Simulation summary

PBE gives a (100) slab of TiVSi2 (Immm) (film 3.4 angstroms in thickness) a density of states within about 0.2 eV of the Fermi energy of 0.971 states/eV per atom.